DFT results

formula  symmetry  case  theory  result
monoclinic Cr₂In₄SeS₇  Cm  -  r2SCAN  volume 22.3 Å³ per atom
(110)-oriented tetragonal VNiGa₂ surface  P4/mmm  3.8 Å thick  PBEsol  work function 4.47 eV
(100)-oriented tetragonal MgLaPd₂Al surface  P4/nmm  8.5 Å thick  r2SCAN  calculated band gap 0.00 eV
monoclinic Al₄SeS₃Te₂  Cm  -  HSE06  calculated band gap 3.53 eV